Calculations on orthorhombic Ge5Ti6 (Ibam) (T = 300 K) with r2SCAN (remark: metallic, and in good metals electrons carry most of the heat; the lattice part leaves out scattering by electrons, so may be too high) yield a κ_e (Wiedemann–Franz, 300 K) of 4.2 W m-1 K-1, an intragrain lattice thermal conductivity along a for a grain size of 100 nm of 4.4 W m-1 K-1, a b-axis lattice thermal conductivity of a single 100 nm grain of 3.4 W m-1 K-1 and a lattice thermal conductivity along the c axis within a single 100 nm grain of 4.7 W m-1 K-1.

Calculations on CGaTi2 MAX phase (P63/mmc) (T = 300 K) with r2SCAN (remark: metallic, and in good metals electrons carry most of the heat; the lattice part leaves out scattering by electrons, so may be too high) yield a κ_e (Wiedemann–Franz, 300 K) of 50 W m-1 K-1, a κ_L along a of 18 W m-1 K-1, a lattice thermal conductivity along the b axis of 18 W m-1 K-1 and a lattice thermal conductivity κ_l in the c direction of 13 W m-1 K-1.

Calculations on D022 InPd3 (T = 300 K) with r2SCAN (remark: metallic, and in good metals electrons carry most of the heat; the lattice part leaves out scattering by electrons, so may be too high) yield a κ_e (Wiedemann–Franz, 300 K) of 170 W m-1 K-1, a lattice thermal conductivity of 6.2 W m-1 K-1, a κ_L (isotopically pure) of 6.3 W m-1 K-1, a lattice thermal conductivity at a grain size of 100 nm of 5.3 W m-1 K-1, a thermal diffusivity of the lattice of 2.5 mm²/s, a ρc_v of 2.50 MJ/(m³ K) and an anharmonic phonon linewidth as a percentage of phonon frequency (weighted by heat capacity) of 2.4.

Calculations on MoPt2-type Pt2W (T = 300 K) with r2SCAN (remark: metallic, and in good metals electrons carry most of the heat; the lattice part leaves out scattering by electrons, so may be too high) yield a κ_e (Wiedemann–Franz, 300 K) of 45 W m-1 K-1, a lattice thermal conductivity of 14 W m-1 K-1, a κ_L (isotopically pure) of 15 W m-1 K-1, a lattice thermal conductivity at a grain size of 100 nm of 11 W m-1 K-1, a thermal diffusivity of the lattice of 5.5 mm²/s, a ρc_v of 2.63 MJ/(m³ K) and an anharmonic phonon linewidth as a percentage of phonon frequency (weighted by heat capacity) of 0.55.